Br1 I2 Na3(100) (space group Immm), 11.0 Å thick film by rVV10 -> ionization potential 5.7 eV
α-V2O5 (space group Pmmn) by hybrid DFT (HSE06) -> computed max. energy gap near EF 3.422 eV, computed gap between the highest occupied and lowest unoccupied levels 3.422 eV [experiment: band gap = 2.2 eV]
Br1 H3 O1 (space group R3m), isolated sheet, 3-layer by HSE06+D3 (remark: doubtful) -> CBM depth below vacuum 3.2 eV
Ba2Sr4Bi3O2 (space group I4/mmm), (101) surface, 9.9 Å film by DFT (r2SCAN) -> surface energy γ 0.6 J m⁻²